compound & space group & method & remark & result \\
\hline
orthorhombic In$_{3}$Rh$_{2}$Ir & Cmmm, #65 & DFT-HSE06 & doubtful: it includes the strain energy of another functional's geometry & E$_{f}$ -0.52 eV/atom \\
tetragonal PdCo$_{5}$ & P4/mmm, #123 & DFT-PBEsol & - & unit-cell parameter a 2.542 Å; unit cell dimension c 10.39 Å \\